Simulation summary

We ran ωB97X-D3(BJ) on gaseous TaO(OH)(OtBu)2 (name: bis(tert-butoxo)(hydroxo)oxotantalum) and found that its Ta partial atomic charge (Hirshfeld) is 0.85 e, its Hirshfeld charge q of the O atom bonded only to the central Ta is -0.44 e, its Hirshfeld charge on the OH ligand is -0.17 e and its Hirshfeld charge on each tert-butoxo ligand is -0.12 e.